First-principles data

Compound  Space group  System  Method  Work function Φ [eV]
ZnPt5Ta4  P4/mmm  (1 0 1) slab, film 5.6 angstroms in thickness  r2SCAN+SOC  4.55
SnZn2Mg3  P4/mmm  (1 1 0) slab, film 11.7 angstroms in thickness  HSE06  3.96